Compound	Case	Functional	Remark	Mean ICOHP of the intact back bonds to Si before the modification (surface Si bonded to 1 Cl of the added atoms) [eV]	Mean ICOHP of the intact back bonds to Si after the modification (surface Si bonded to 1 Cl of the added atoms) [eV]
Cl-passivated Si(111) slab, one Cl per top Si atom, with 10.4 Cl per square nanometre adsorbed on it	surface unit cell of 1.15 nm²	r2SCAN+rVV10	a rebuilt layer, which a real surface needn't reach; from a provisional projection	-5.52	-5.55